Within r²SCAN+rVV10//rev-vdW-DF2, CHCHCHCHCHO adsorbed on Cu(111) (remark: the same calculation in rev-vdW-DF2 missed its lab check) is found to have a formation energy w.r.t. CH4(g) + H2O(g) + H2(g) of 6.91 eV.

Ni(Me-amd)2 adsorbed on Ni-terminated δ-Ni2Si(100) (axes b < a < c) (Me-amd: N,N'-dimethylacetamidinate) was studied in detailed balance with unit sticking on optB88-vdW//rev-vdW-DF2 (remark: the same calculation in rev-vdW-DF2 missed its lab check on binding energies), where its log10 of the desorption rate constant in s⁻¹ at 200 °C equals -24.4, its log10 of the desorption rate constant in s⁻¹ at 300 °C equals -16.4 and its log10 of the desorption rate constant in s⁻¹ at 400 °C equals -10.8.

Within transition-state theory on RPBE with r²SCAN+rVV10's prefactor, a single tungsten atom on the (111) face of gold (remark: the same calculation in r2SCAN+rVV10 missed its lab check on barriers; the adatom is metastable, as it's lower once it enters or rearranges the surface; the prefactor is assumed, and may be tenfold off; only a scale, as the barrier is under 3 kT) is found to have a per-path rate constant for adatom exchange with a surface atom at 25 °C of 9.1e+10 s⁻¹, a per-path rate constant for adatom exchange with a surface atom at 100 °C of 1.7e+11 s⁻¹, a per-path rate constant for adatom exchange with a surface atom at 250 °C of 3.3e+11 s⁻¹ and a per-path rate constant for adatom exchange with a surface atom at 400 °C of 4.8e+11 s⁻¹.

Sb at a substitutional site (Sb_Ge) in diamond-cubic germanium in Fd-3m was studied in DD-RSH-CAM (remark: this method missed its lab check), where its most positive stable charge equals 1 e and its minimum stable charge q_min equals 0.00 e.

Within r2SCAN, an O vacancy with added H near the interface of amorphous Al2O3 on amorphous InGa3Zn2O8 (0.3 Å into the amorphous InGa3Zn2O8 from interface 1) (remark: one site in one model; includes a wider rearrangement of the stack; a lower structure may be missing; the passivant doesn't stay bonded at the defect; its depth differs with its charge; not checked against measurements) is found to have an energy change on passivation, atoms exchanged with H2 molecules, Fermi level at midgap of amorphous InGa3Zn2O8 (negative if exothermic) of -1.59 eV.

The band of the skeletal bend at CH bonded to two C and Hf (mixed with the skeletal bend at Hf bonded to five C, two N and O; bend of CH bonded to two C and Hf; the higher in wavenumber of 2 such; 2 modes per cell) at the reacting site before the step O-H* + O-Hf(C5H5)(NMe2)2* → (O)2Hf(C5H5)(NMe2)* + HNMe2 (earlier: HfCp(NMe2)3 binds at O-H and loses NMe2 as HNMe2) on a-SiO2 (4.1 OH/nm²) (supercell cross-section 1.5 nm²) was studied in r²SCAN+rVV10 (remark: not checked against measurements; one small patch, and a learned potential made the glass), where its infrared intensity per cell for polarization perpendicular to the surface equals 0.2 km/mol.

Within r²SCAN+rVV10, CO2 adsorbed on 4H-SiC(0001) with monolayer OH termination of the top Si atoms (molecular adsorbate, areal density 1.02 nm⁻²) (remark: an idealized termination) is found to have a substrate deformation energy E_def,sub of 0.03 eV, an E(adsorbate in adsorbed geometry) − E(relaxed free adsorbate) of 0.00 eV, a ΔE_int of the deformed adsorbate and slab of -0.28 eV, an E_c^nl contribution to E_ads of -0.13 eV, a ZPE change on adsorption of 0.02 eV and an ω_max of the adsorbate (harmonic) of 2408 1/cm.

Within HSE06 on r²SCAN+rVV10 geometries, Pca2₁ HfO2 with 6.25% Mg on cation sites, compensated by vacancies on 3.12% of O sites ((001) epitaxial film, +2% biaxial strain, alloy modeled by one Hf30Mg2O62 SQS) (remark: not checked against measurements) is found to have a calculated band gap (counting any defect levels) of 5.41 eV.

Within B2GP-PLYP-D3(BJ)//ωB97X-D3(BJ), La(SH)2(g) dissociating to La(SH)(g) and SH(g) (remark: not checked against measurements) is found to have an energy required to break the bond at T = 0 K of 3.85 eV.

An O atom (bonded to 2 In and 1 Ga; 3.00 Å from the defect) at an O vacancy holding one H (charge +1; as H on metal; the missing O was bonded to 1 In and 2 Ga; nearest metals Ga at 1.5 Å, Ga at 2.0 Å, In at 2.5 Å, In at 3.2 Å and Ga at 3.6 Å) in amorphous phase of InGaZnO4 (3 K/ps quench) was studied in HSE06 on r²SCAN geometries (remark: such values missed their lab check; a learned potential made the glass; includes a lasting rearrangement of the glass), where its ¹⁷O quadrupolar coupling constant C_Q equals 5.46 MHz.

Within RPBE ΔSCF on r²SCAN+rVV10 geometries, a surface Mo atom (bonded to 10 Mo, and to Si of the adsorbate; level with the adsorbate-free surface's top heavy atom; one of 2 alike) beside reacted SiH2 (split into SiH (on Mo) and H (on Mo)) on adsorbate-free Mo (110) facet (surface concentration Γ = 0.89 nm⁻²) (remark: its lab check passed, but had no case like this; other products may be lower) is found to have a Mo 3d5/2 core-level binding energy relative to E_F (calibrated against one experimental peak) of 227.58 eV and a Mo 3d5/2 core-level shift with respect to the substrate line of -0.31 eV.

an isolated Tc⁰–Ru⁰ atom pair (lowest electronic state found, relative to the separated-atom limit) was studied in scalar-relativistic CCSD(T) (remark: not checked against measurements), where its E_int at R = 1.6 Å equals 2.790 eV.